Computed values

[BLYP] orthorhombic magnesium yttrium oxide (MgY2O4) (space group Imma, No. 74), Hf-for-Y substitution (Hf_Y) (6-fold site), 1 out of 8: theoretical largest energy gap near the Fermi level = 3.798 eV, theoretical HOMO-LUMO energy gap ΔEHL = 0.000 eV
[r²SCAN+D3(BJ)] tetragonal silver mercury aluminum telluride (AgHg2AlTe4) (space group I-42m, No. 121), In-for-Hg substitution (In_Hg), In doping level: 6.25%: theoretical largest energy gap near the Fermi level = 0.543 eV, theoretical HOMO-LUMO energy gap ΔEHL = 0.000 eV
[HSE06+D3(BJ)] ZrS2 (space group P63mc), Y substituting for Zr, 1 in 8: theoretical largest energy gap near the Fermi level = 1.499 eV, theoretical HOMO-LUMO energy gap ΔEHL = 0.000 eV [experiment: undoped ZrS2 (1T, P-3m1): band gap = 1.68 eV]
[DFT-r2SCAN] trigonal lead cadmium tin sulfide (PbCdSnS3) (space group P3m1, No. 156), neutral Cd antisite on the Pb site (Cd_Pb), supercell of 24 atoms: theoretical largest energy gap near the Fermi level = 0.438 eV, theoretical HOMO-LUMO energy gap ΔEHL = 0.438 eV